Q: What does r2SCAN+rVV10 give for monoclinic PaOI3 (No. 12)?
A: The volume per atom is 34.8 Å3/atom.

Task: estimate the r2SCAN result for tetragonal Li2TeO4 (No. 91).
Answer: magnetic moment per atom 0.00 μ_B/atom

Q: What does PBEsol give for trigonal Ti9Hg2C6F4 (No. 162)?
A: The bulk modulus B is 77 GPa.

Task: estimate the r2SCAN result for monoclinic LiCuO2 (No. 14).
Answer: elongation of the Wulff polyhedron 1.13, Wulff shape flatness 1.33, proportion of the equilibrium particle surface occupied by the dominant facet type 32 %, area-averaged γ of the equilibrium crystal shape (ECS) 1.04 J/m^2, energy of formation for a particle 5 nanometres in size -1.205 eV per atom and particle sphericity from the Wulff construction 0.92

Q: What does r2SCAN give for the (411) surface of VPt8 (I4/mmm)?
A: The surface energy γ is 1.96 J/m^2.

Task: estimate the HSE06 result for orthorhombic K2Zn2PdO4 (No. 55).
Answer: calculated minimum direct band gap 3.03 eV

Task: estimate the HSE06 result for tetragonal ordered AlSb0.5P0.5 (No. 115).
Answer: calculated minimum direct band gap 1.22 eV and bandgap calculated with spin–orbit coupling (SOC) 1.04 eV

Task: estimate the LDA result for Sc3Hf4NbN8 (P4/mmm).
Answer: bulk modulus B 283 GPa

Q: What does r2SCAN+rVV10 give for triclinic Li5Ga11Sb6SiSe12 (No. 1)?
A: The formation energy per atom is -0.69 eV per atom.

Task: estimate the r2SCAN result for monoclinic BaTi3O7 (No. 12).
Answer: formation energy with respect to competing phases 30 meV per atom

Q: What does r2SCAN give for HgW2Se2S2 (P-3m1)?
A: The D_calc is 8.74 g/cm3.

Task: estimate the r2SCAN result for monoclinic Mg2C3 (No. 12) (remark: no self-trapped carrier was found).
Answer: energy gain upon hole self-trapping 0.00 eV

Task: estimate the r2SCAN result for the B19 MoIr (001) surface (No. 51) (slab: large).
Answer: r²SCAN adsorption energy of F -0.72 eV

Q: What does HSE06 give for monoclinic NaLaCuWO6 (No. 11)?
A: The calculated band gap is 3.72 eV.

Task: estimate the PBEsol result for the (201) surface of ScNi4Si (Cmmm) (no spin).
Answer: work function 4.61 eV

Task: estimate the r2SCAN result for CsGaPo2 (C2/c).
Answer: magnetic moment per atom 0.00 μ_B/atom